Compound & Space group & System & Method & Result \\
\hline
In$_{3}$Au$_{12}$Cr & P4/mmm & - & r2SCAN & lattice parameter a 4.187 Å; length of lattice vector c 16.48 Å \\
Bi$_{4}$MgO$_{8}$ & P1 & - & r2SCAN & lattice parameter a 5.780 Å; unit-cell edge length b 6.018 Å; length of lattice vector c 6.915 Å \\
Ga$_{7}$P$_{6}$As & Cm & Sb incorporated on the P sublattice (site 1 of 6), 1 in 12 & r2SCAN & lattice parameter a 12.96 Å; unit-cell edge length b 3.912 Å; length of lattice vector c 11.72 Å; average distance from the dopant site to its 4 nearest neighbors 2.570 Å; per-atom volume change ΔV/V$_{0}$ 2.592 % \\
Zn$_{2}$Hg$_{2}$STe$_{3}$ & Cm & Cd incorporated on the Zn sublattice (next to 4 Te), 1 in 8 & r2SCAN & lattice parameter a 16.25 Å; unit-cell edge length b 4.396 Å; length of lattice vector c 7.565 Å; average distance from the dopant site to its 4 nearest neighbors 2.779 Å; per-atom volume change ΔV/V$_{0}$ 1.397 % \\
In6GaP7 & P1 & - & r2SCAN & lattice parameter a 5.841 Å; unit-cell edge length b 7.149 Å; length of lattice vector c 9.236 Å \\
ordered Sn$_{0.5}$Ge$_{0.4}$Si$_{0.1}$ & Cm & - & r2SCAN & lattice parameter a 14.24 Å; unit-cell edge length b 4.318 Å; length of lattice vector c 10.56 Å; conventional unit-cell parameter β 119.1 degrees \\
L12 Rh$_{3}$Nb & - & Pd incorporated on the Nb sublattice, 25% Pd & r2SCAN & lattice parameter a 3.860 Å; average distance from the dopant site to its 12 nearest neighbors 2.738 Å; per-atom volume change ΔV/V$_{0}$ -0.489 % \\
Ba3Ga5 & P63/mmc & Y substituting for Ba (18-fold site), 1 in 12 & r2SCAN & lattice parameter a 5.948 Å; length of lattice vector c 14.36 Å; average distance from the dopant site to its 18 nearest neighbors 3.993 Å; per-atom volume change ΔV/V$_{0}$ -0.111 % \\
Ni$_{5}$Pd$_{7}$Co$_{2}$ & P3m1 & Ag incorporated on the Ni sublattice (site 5 of 5), 6.67% Ag & r2SCAN & lattice parameter a 2.686 Å; length of lattice vector c 29.69 Å; average distance from the dopant site to its 12 nearest neighbors 2.700 Å; per-atom volume change ΔV/V$_{0}$ 1.245 % \\
BiScK$_{2}$Te$_{4}$ & P2/m & I incorporated on the Te sublattice (next to 2 Bi, 3 K and 1 Sc), 1 in 16 & r2SCAN & lattice parameter a 7.788 Å; unit-cell edge length b 4.482 Å; length of lattice vector c 8.511 Å; average distance from the dopant site to its 6 nearest neighbors 3.415 Å; per-atom volume change ΔV/V$_{0}$ 1.104 % \\
NbCa$_{5}$N$_{4}$F$_{2}$ & Amm2 & Sb incorporated on the Nb sublattice, 1 in 4 & r2SCAN & lattice parameter a 7.007 Å; unit-cell edge length b 9.601 Å; length of lattice vector c 5.799 Å; average distance from the dopant site to its 4 nearest neighbors 2.015 Å; per-atom volume change ΔV/V$_{0}$ 0.406 % \\
SnBiAgS$_{4}$ & Imma & - & r2SCAN & lattice parameter a 7.765 Å; unit-cell edge length b 7.940 Å; length of lattice vector c 11.19 Å \\
CuAgCo & C2/m & - & r2SCAN & lattice parameter a 8.616 Å; unit-cell edge length b 2.689 Å; length of lattice vector c 7.509 Å; D$_{calc}$ 9.552 g/cc; nearest-neighbor distance averaged over all atoms 2.506 Å; conventional unit-cell parameter β 113.0 degrees \\
CuCo & P3m1 & Fe incorporated on the Co sublattice (site 4 of 4), 25% Fe & PBEsol & lattice parameter a 2.484 Å; length of lattice vector c 16.34 Å; average distance from the dopant site to its 12 nearest neighbors 2.475 Å; per-atom volume change ΔV/V$_{0}$ 0.627 % \\
4Ha-TaSe$_{2}$ & - & I incorporated on the Se sublattice (site 1 of 4), 1 in 24 & r²SCAN+D3(BJ) & lattice parameter a 3.456 Å; length of lattice vector c 25.83 Å; average distance from the dopant site to its 3 nearest neighbors 2.827 Å; per-atom volume change ΔV/V$_{0}$ 1.096 % \\
Al$_{5}$Ni$_{2}$La & Immm & - & r2SCAN & lattice parameter a 4.013 Å; unit-cell edge length b 7.012 Å; length of lattice vector c 9.664 Å; D$_{calc}$ 4.778 g/cc; nearest-neighbor distance averaged over all atoms 2.459 Å; smallest interatomic separation 2.271 Å \\